WCu [No. 123]
functional: r2SCAN+rVV10
density of states within about 0.2 eV of the Fermi energy: 0.652 states/eV per atom
average Fermi velocity: 5.209 10⁵ m/s
direction-averaged Drude plasma frequency: 6.827 eV
free-carrier plasma energy in the ab plane: 7.512 eV
Drude ħω_p (c-axis component): 5.194 eV
direction-averaged resistivity scaling figure of merit (ρ0λ): 7.617 10⁻¹⁶ Ω m²